{"formula": "SnPbMgS3", "sg": "P3m1, no. 156", "xc": "MACE-MPA-0 (machine-learned potential)", "remark": "without LO-TO splitting", "highest-frequency Γ mode without LO–TO splitting [1/cm]": 285}
{"formula": "Zr3B2", "sg": "P4/mbm", "xc": "PET-OMat-S (machine-learned potential)", "remark": "without LO-TO splitting", "highest-frequency Γ mode without LO–TO splitting [1/cm]": 637}
{"formula": "PdCa2H4", "sg": "I4/mmm, no. 139", "xc": "SOGGA11", "remark": "without LO-TO splitting", "highest-frequency Γ mode without LO–TO splitting [1/cm]": 1708}
{"formula": "SnNaH", "sg": "P21/m, no. 11", "xc": "PET-OMat-S (machine-learned potential)", "remark": "without LO-TO splitting", "highest-frequency Γ mode without LO–TO splitting [1/cm]": 1341}
{"formula": "Fe4Pt3Co", "sg": "C2/m, no. 12", "xc": "SevenNet-l3i5 (machine-learned potential)", "remark": "without LO-TO splitting", "highest-frequency Γ mode without LO–TO splitting [1/cm]": 335}
{"formula": "ordered PbS0.4Se0.4Te0.2", "sg": "C2/m, no. 12", "xc": "PET-OMAD-S (machine-learned potential)", "remark": "without LO-TO splitting", "highest-frequency Γ mode without LO–TO splitting [1/cm]": 185}
{"formula": "Co2NiAl5", "sg": "R-3m", "xc": "MEAM (force field)", "remark": "without LO-TO splitting", "highest-frequency Γ mode without LO–TO splitting [1/cm]": 309}
{"formula": "Nb3HfSi2Sn2", "sg": "P-6m2, no. 187", "xc": "GGA-PBEsol", "remark": "without LO-TO splitting", "highest-frequency Γ mode without LO–TO splitting [1/cm]": 425}